{"formula": "ZnSnPb2Se4", "sg": "Pm", "xc": "vdW-DF", "formation energy [eV per atom]": -0.54}
{"formula": "Sn3Pt2Sc3", "sg": "P-62m", "xc": "GAM", "D(E) averaged from about 0.2 eV below to about 0.2 eV above EF [states/eV per atom]": 0.540}
{"formula": "ZnBa2O2Cl2", "sg": "C2/m", "xc": "DFT (r2SCAN)", "total (electronic + ionic) dielectric constant": 11.0}
{"formula": "Cu2LaSiAs", "sg": "I4mm", "xc": "DFT (r2SCAN)", "formation energy [eV per atom]": -0.68}
{"formula": "InAgAu2", "sg": "P4/mmm", "xc": "DFT-PBEsol", "remark": "doubtful", "electron-phonon coupling strength λ": 0.477}
{"formula": "Au2Y3Si", "sg": "P4/mmm", "xc": "DFT (r2SCAN)", "formation energy [eV per atom]": -0.81}
{"formula": "GeBi2Se4", "sg": "R3m", "xc": "hybrid DFT (HSE06)", "electron effective mass [m_0]": 0.22}
{"formula": "ordered Mg2Ta0.5Nb0.5N3", "sg": "C2", "xc": "hybrid DFT (HSE06)", "calculated electronic band gap [eV]": 1.98}